DFT results

Si2GeSn (11-20) surface (space group P3m1), 4.0 Å layer with hydrogen surface passivation by PBEsol -> electron affinity 3.0 eV
CuPt-ordered InGaAs2 (11-20) surface, film 4.2 angstroms in thickness by SCAN -> ionization energy 5.3 eV
InAl2As2Sb (space group Imm2) by r²SCAN -> length of lattice vector a 4.212 angstrom, lattice constant b 4.240 angstrom, c 17.91 angstrom
HfTiN2Cl2 (space group P2_1/m) by rev-vdW-DF2 -> V/N 18 Å³ per atom
L10 NiFe (space group P4/mmm) by PBE -> ΔHf -0.1 eV per atom
Li2Si (space group R-3m), As at the Si position, 1/8 substitution by r²SCAN -> ΔE_sub -1.2 eV
Sr2SeS (1 1 0) surface (space group P4/mmm), film 12.4 angstroms in thickness by PBE -> surface energy 0.3 J/m2
Mo3Se5Te (space group Cm) by optB86b-vdW (remark: doubtful: it includes the strain energy of another functional's geometry) -> ΔHf -0.6 eV per atom
Ba4ZrTi3O12 (space group Im-3m) by r²SCAN+D3(BJ)-ATM -> computed electronic band gap 2.4 eV
TaSi2C2Sn (11-20) surface (space group P3m1), film 7.8 angstroms in thickness by PBE -> workfunction 4.4 eV
GeBiSbTe4 (space group R3m) by LDA -> G_VRH 27.83 GPa, Hill-averaged Young's modulus 68.62 GPa, elastic modulus C11 87.24 GPa, elastic modulus C12 21.87 GPa, elastic modulus C13 29.08 GPa, elastic modulus C33 56.35 GPa
MoCrSi2 (space group P21), (001) surface, 4.7 Å film by PBEsol -> mean NN distance 2.329 angstrom, film thickness (nucleus to nucleus) 2.987 angstrom, shortest interatomic contact 2.230 angstrom
SiGe2N4 (space group P1) by PBE (remark: doubtful: it includes the strain energy of another functional's geometry) -> ΔHf -0.4 eV per atom
GaInO3 (space group R-3) by PBE -> computed electronic band gap 1.5 eV [experiment: GaInO3 (β-Ga2O3 type, C2/m): band gap = 3.3 eV (approximate)]
MoAlB MAB phase, Pb at the Al position, 1/10 substitution by PBEsol -> length of lattice vector a 3.209 angstrom, lattice constant b 14.13 angstrom, c 3.120 angstrom, ⟨dNN⟩ at the dopant site 2.549 angstrom, relative variation of the volume per atom 2.652 %
CdTaVO6 (space group Cm) by optB88-vdW (remark: doubtful) -> effective mass of electrons 2.43 m₀